First-principles data

[vdW-DF] VWO5 (Cc): ΔHf = -2.42 eV/atom
[rev-vdW-DF2] LaTa3O9 (C2/m), uniaxially strained by +2% along [010], zero transverse strain: computed lowest direct band-gap energy E_dir = 2.420 eV